According to TASK, a Si vacancy near the interface of nitrided SiO2 on the polar faces of 4H-SiC (0.6 Å into the 4H-SiC from interface 1, the Si face, (0001), of 4H-SiC against nitrided SiO2, at a site bonded to 3 C + 1 N) (remark: one site in one model; one charge is only metastable; the same calculation in HSE06 missed its lab check) has a transition level above valence band of 4H-SiC (-3/-4) of 3.15 eV.
At the r2SCAN meta-GGA level, a C dangling bond (backed by three Si) with added OH near the interface of Al2O3 on 4H-SiC(0001) (1.0 Å into the 4H-SiC from interface 2, the C face, (000-1), of 4H-SiC against Al2O3) (remark: one site in one model; a metastable level in HSE06; a lower structure may be missing; includes a wider rearrangement of the stack; involves a charge that breaks a bond of the interface's own; the carrier is trapped on other atoms nearby; its depth differs with its charge; the same calculation in HSE06 missed its lab check) shows a transition level above valence band of 4H-SiC (0/-2) of 0.52 eV.